Computed values

barium palladium oxide (Ba9Pd6O2) (No. 148), (3-1-21)-oriented surface; DFT (PBEsol); work function φ: 2.4 eV
Sr4Ni3O10 (I4/mmm); DFT (r2SCAN); theoretical E_g: 0.0 eV